Computed values

At the DFT-HSE06 level, Ag2CdGeSe2Te2 (C2, No. 5) shows a calculated widest gap near the Fermi level of 0.755 eV and a calculated gap between filled and empty levels of 0.755 eV.
According to MACE-MPA-0 (machine-learned potential), YPd2Si (Pnma, No. 62) has a formation energy of -0.99 eV/atom.